Simulation summary

- rhombohedral Pb7 Se3 Te4 [#166], 43% unlike-species pairs, R-3m ordering: r2SCAN density ρ 8.029 g/cm3, mean nearest-neighbor separation 3.162 Å, cell parameter a 4.513 Å, c-axis lattice parameter 77.29 Å
- orthorhombic Mg3MnO4 (magnesium manganese oxide) [#65], same cell size and shape as Mg3CuO4: r2SCAN highest spin moment of any atom 4.268 μ_B
- tetragonal Al2 Cr1 Ir2 Ni1 Ti2 [#115]: r2SCAN (remark: doubtful) atomic volume 13.7 Å³ per atom
- Cu2SnS2Te [Imm2]: SG4 atomic volume 21.9 Å³ per atom
- monoclinic Co-Ni-Cu compound Co3Ni2Cu [#12]: SevenNet-0 (machine-learned potential) lowest zone-centre optic mode frequency (negative when imaginary) 109.1 1/cm
- monoclinic ScAlTa2O8 (scandium aluminum tantalum oxide) [#3], same cell size and shape as LuAlTa2O8: HSE06+BSE binding energy of the lowest Q = 0 exciton 0.670 eV, first bright exciton energy E_X 4.723 eV, reflectivity R(λ = 589 nm) 14.70 %, refractive index at a wavelength of 589 nm 2.243
- tetragonal Cs2 F5 Hf1 K1 O1 [#107]: HSE06 calculated energy band gap 6.32 eV
- tetragonal Ag1 Al1 Se4 Si1 [#82]: RPA@r²SCAN formation energy from the elements -0.67 eV per atom
- monoclinic Al1 Fe2 Ga1 H12 K2 [#5], biaxial ε_∥ = -1.5%, (001) plane: r²SCANh calculated energy band gap 2.89 eV
- monoclinic As2 K4 P1 Sb1 Sn4 [#8]: PET-OMat-S (machine-learned potential) lowest zone-centre optic mode frequency (negative when imaginary) 32.63 1/cm
- triclinic C6H6AlIO2 [#2], at p = 2 GPa: HSE06+D3 calculated E_g (direct) 3.930 eV
- monoclinic Tl4CdHgS4 (thallium cadmium mercury sulfide) [#10]: WC average electron effective mass 0.30 m₀